- BiMg2VO6 (Pnma), (101) surface: DFT-r2SCAN (remark: perhaps lowered by a distortion) surface energy 0.9 J/m²
- perovskite HfCdO3: DFT-HSE06 computed least direct gap 4.06 eV, computed band gap with spin-orbit coupling 4.04 eV
- T2-Al2MgC2: the study of doping limits (r2SCAN+rVV10, against HSE06's band edges) n-type doping limit below the conduction-band bottom 0.20 eV, p-type doping limit above the valence-band top -0.13 eV
- CdPt7Ge2(114) (I4/mmm, #139): DFT-r2SCAN work function 5.1 eV
- Ge2Te3 (P-31m): DFT-r2SCAN shear modulus 10 GPa, Young's modulus 26 GPa
- Ir16CoSi15 (Cm, #8): DFT-r2SCAN shear modulus 93 GPa, Young's modulus 245 GPa
- HfSe3 (P21/m, #11): DFT-HSE06 computed band gap 0.9 eV; vs experiment: optical gap = 1.02 eV (ZrSe3 type, diffuse reflectance spectroscopy)
- rocksalt TiN: optB86b-vdW density 5.45 g/cm³, energy above competing phases -77 meV/atom, states at Fermi level 0.42 per eV per atom; vs experiment: density = 5.4 g/cm³ (face-centred cubic, 298 K)
- MgC20N2F28 (P-1), (111) surface: r2SCAN+rVV10 surface energy 0.1 J/m²
- CaLiSb (Pnma, #62): DFT-HSE06 computed band gap 1.2 eV
- HfSe2S (P21/m, #11), scheme: MBD-FI, parts: layers: HSE06+TS (on r2SCAN+rVV10's structures) exfoliation energy in HSE06+TS 25.7 meV/Å²
- Sr3Sc4O9 (R3): r2SCAN0 volume 14 Å³ per atom
- ZrSrGeO5 (C2/c, #15), neutral vacant O site (Va_O): DFT-HSE06 change of the net moment by a vacancy 0.00 μB
- Fe8CuLi16B7O32 (C2, #5): DFT-HSE06 formation energy -2.1 eV per atom
- Pr3NbO7 (Cmcm): DFT-HSE06 (remark: 4f levels left out) computed least direct gap 4.32 eV, computed band gap with spin-orbit coupling 4.29 eV
- Cs2BaP2O7 (P21/c), gap: G0W0, wavelength: 589, thickness: 500: r2SCAN+rVV10 with independent particles and G0W0's gap, where absorption reaches 1 per μm (remark: 0.80 eV above the gap) photon energy at which absorption reaches 1 per μm 8.78 eV